[a fit to the RPA's screening (on r2SCAN's bands)] Ga₂AlN₃ [#44]: range-separation parameter = 1.41 Å⁻¹
[r2SCAN+D3] 1T-CrTe2 [P-3m1]: E_exf per unit area = 32.0 meV/Å², exfoliation energy per unit area without the van der Waals term = 10.93 meV/Å²
[r²SCAN] ThGe [#62]: calculated E_g = 0.0 eV
[r²SCAN] PrRuSnH₂ [#194]: enthalpy of formation = -0.5 eV/atom
[r²SCAN] TiRh₂Be [#225]: calculated E_g = 0.0 eV
[r²SCAN] La₂₃CoAl₇₂ [#187], spin polarisation off: density = 4.08 g cm⁻³, cohesive energy per atom = 4.10 eV/atom, total density of states (TDOS) at E_F = 0.405 per eV per atom
[r2SCAN+rVV10] Zr2PSe2 [R-3m]: net magnetization = 0.0 μ_B/atom
[the study of adsorption in HSE06+D4 (starting from r2SCAN's structures)] TaAlB(010) surface [#63]: adsorption energy ΔE_O calculated with HSE06+D4 = -1.55 eV
[r²SCAN] Ca₄AuZn₃ [#25]: calculated E_g = 0.0 eV
[HSE06] Al₂WO₆ [#162]: V/N = 9 A^3/atom
[r²SCAN] Y₁₂Ni₆Ge [#204]: G = 25 GPa, E-modulus = 66 GPa
[band alignment in G0W0 (on r2SCAN's bands)] KSmGeSe4 [P21], (001) surface (remark: 4f levels left out): G0W0 ionization potential = 5.08 eV, EA (G0W0) = 1.92 eV, G0W0 driving force for photocatalytic hydrogen evolution at pH 7 = 2.11 eV, E(O2/H2O) − E_VBM (G0W0, pH 7) = -0.17 eV, G₀W₀ minimum band-edge margin for overall water splitting at neutral pH on the lowest-energy surface = -0.17 eV